Simulation summary

compound & symmetry & case & method & formation energy from the elements [eV atom⁻¹] \\
\hline
ordered NbAs0.25P0.75 & Cc & Cc atomic arrangement with 38% mixed pairs & PET-MAD-S 1.6 (machine-learned potential) & -1.0 \\